crystal, space group, case, functional, remark, change in average atomic volume [%]
α-cristobalite SiO2, P41212, "Bi substituting for Si, 1 in 8", DFT (PBEsol), doubtful, 7.789
VZrHfN₃, No. 156, "Ti incorporated on the Zr sublattice (Ti_{Zr}), sublattice concentration 1/4", DFT (PBEsol), doubtful, -1.486
elpasolite YNaRb₂F₆, -, "Sc incorporated on the Y sublattice (Sc_{Y}), sublattice concentration 1/4", DFT (r2SCAN), doubtful, -1.897
wurtzite GaAs, No. 186, "Fe incorporated on the Ga sublattice (Fe_{Ga}), 25% Fe doping", DFT (PBEsol), -, -3.173
BiIn₇Ag₄, No. 38, "Cd incorporated on the In sublattice (Cd_{In}) (site 2 of 5), 14.3% Cd doping", DFT (r2SCAN), -, -1.328
PtRb₂I₆, No. 225, "Te incorporated on the I sublattice (Te_{I}), sublattice concentration 1/24", DFT (PBEsol), -, -2.955
Re₂C, No. 194, "Ag incorporated on the Re sublattice (Ag_{Re}), 25% Ag doping", DFT (r2SCAN), doubtful, 5.604
MoVO₂, No. 164, "Mn incorporated on the Mo sublattice (Mn_{Mo}), 11.1% Mn doping", DFT (PBE), doubtful, -0.541
HfSiO₄, No. 216, "Ag incorporated on the Si sublattice (Ag_{Si}), sublattice concentration 1/4", DFT (PBEsol), doubtful, -2.743
ordered PbZr₀.₅Ti₀.₅O₃, No. 107, "N incorporated on the O sublattice (N_{O}) (site 1 of 3), 16.7% N doping", DFT (PBEsol), -, 1.574
Cu₃Se₂, No. 113, "P incorporated on the Se sublattice (P_{Se}), 25% P doping", DFT (PBEsol), doubtful, -2.953
NbLi₃S₄, No. 215, "As incorporated on the S sublattice (As_{S}), sublattice concentration 1/16", DFT (r2SCAN), doubtful, 0.585